Computed values

CH3C(CH2)CH2 adsorbed on HfN(100) exposing both Hf and N atoms | RPBE//rev-vdW-DF2 (remark: the same calculation in rev-vdW-DF2 missed its lab check) | ΔE_form (ref. CH4(g) and H2(g)): 3.38 eV
interstitial O near the interface of Hf0.5Zr0.5O2/SiO2 on Si(001), 2.6 Å into the amorphous SiO2 from interface 4, the lower (001) face of Si against SiO2, bonded to 1 O + 1 Si at charge 0, Fermi level at the VBM of Si, against O2 molecules | HSE06 (remark: one site in one model; not converged with the cell's size; not checked against measurements) | formation energy for a defect charge of 0: 0.73 eV
oxygen adatom on Si-terminated Mo3Si(110) bearing 14.8 preadsorbed oxygen atoms per square nanometre, simulation cell of 1.35 nm² in the surface plane | RPBE//rev-vdW-DF2 (remark: the same calculation in rev-vdW-DF2 missed its lab check on clean surfaces; the surface itself rearranges; the layer rearranges into a higher form than its reference, and a lower one may exist; the layer has a lower arrangement that the search missed) | ΔE_form (ref. H2O(g) and H2(g)): 0.00 eV | ΔE_ads relative to the clean surface (positive = weaker adsorption): 0.26 eV
AlClF adsorbate on D0₂₃-type ZrAl3(110), Al termination | rev-vdW-DF2 (remark: this method missed its lab check) | ΔEf [Al(s), HCl(g), HF(g), H2(g) reference]: -3.66 eV
interstitial H in amorphous In-Ge oxide (In:Ge = 5:1), mean over 14 sites with 3 In around the hydroxyl's O, Fermi level at the conduction band minimum, against ½H2 | HSE06 (remark: a learned potential made the glass; not checked against measurements) | energy of formation for charge state +1: -1.19 eV
interstitial H in a non-crystalline In-Hf-Zn mixed oxide (In:Hf:Zn = 3:1:2 by moles of metal), averaged over sites, EF = CBM, ½H2 reference | r2SCAN (remark: a learned potential made the glass; not checked against measurements) | energy of formation for charge state +1: -0.64 eV | formation energy of the defect with charge -1 (non-hydride configurations excluded at charge -1): 0.84 eV
interstitial carbon close to the interface of nitridated SiO2 on the polar faces of 4H-SiC, 1.2 Å into the amorphous SiO2 from interface 1, the Si face, (0001), of 4H-SiC against nitrided SiO2, bonded to 1 C + 1 H at charge +2, bonded to 1 C + 1 H + 2 Si at charge -2, Fermi level at the VBM of 4H-SiC, against graphite | HISS (remark: one site in one model; the defect moves or rebonds away from this site; not checked against measurements) | formation energy for a defect charge of +1: -0.67 eV | formation energy for a defect charge of 0: 0.71 eV | formation energy for a defect charge of -1: 4.27 eV | formation energy for a defect charge of -2: 7.85 eV
OH* on N(CH3)2-precovered Mo(321), 3.6 N(CH3)2 nm⁻², simulation cell of 1.11 nm² in the surface plane | rev-vdW-DF2 (remark: this method missed its lab check on clean surfaces) | ΔE_form (ref. H2O(g) and H2(g)): -1.51 eV | ΔE_ads relative to the clean surface (positive = weaker adsorption): 0.30 eV
adsorbed SiH2CH3 on Ni–Si-terminated NiSi(010) (lattice constants ordered b < a < c) | RPBE//rev-vdW-DF2 (remark: the same calculation in rev-vdW-DF2 missed its lab check; a bond is so stretched that an adsorbate may be little more than its pieces; some starts fell apart, so it may be short-lived) | formation energy relative to CH4(g), SiH4(g) and H2(g): -0.20 eV
CH3CHCH adsorbed on Al-terminated Ni2Al3(10-11) | optB88-vdW//rev-vdW-DF2 (remark: the same calculation in rev-vdW-DF2 missed its lab check) | ΔE_form (ref. CH4(g) and H2(g)): 1.98 eV
near-interface H interstitial in GeO2/Ge(001), 5.0 Å into the amorphous GeO2 from interface 1, bonded to 1 O at charge +1, bonded to 1 O at charge -1, Fermi level at the VBM of Ge, against H2 molecules | HSE06 (remark: one site in one model; its depth differs with its charge; not checked against measurements) | formation energy for a defect charge of +1: -0.03 eV
O interstitial defect near the Al2SiO5–GaN(0001) interface, 0.4 Å into the amorphous Al2SiO5 from interface 2, the N face, (000-1), of GaN against Al2SiO5, bonded to 1 H + 1 N at charge 0, bonded to 2 Al at charge -2, Fermi level at the VBM of GaN, against O2 molecules | HSE06 (remark: one site in one model; includes a wider rearrangement of the stack; not checked against measurements) | formation energy for a defect charge of -2: 1.64 eV